Calculated properties

formula & space group & case & method & remark & result \\
\hline
triclinic C23H11F5O2S2 & P-1, triclinic & pressurized to 1.5 GPa & rVV10 & without LO-TO splitting & top zone-centre optical mode 3199 cm⁻¹ \\
rhombohedral Al1 H6 Lu1 & R-3m, rhombohedral & pressurized to 2 GPa & optPBE-vdW & doubtful & reciprocal of the direction-averaged inverse hole effective mass 0.465 m_0 \\
tetragonal Mo2 Si1 & I4/mcm, tetragonal & - & r2SCAN & - & volume per atom 14.5 A^3/atom \\
monoclinic As1 S2 & C2/m, monoclinic & - & MS0 & doubtful: it includes the strain energy of another functional's geometry & E_f -0.02 eV atom⁻¹ \\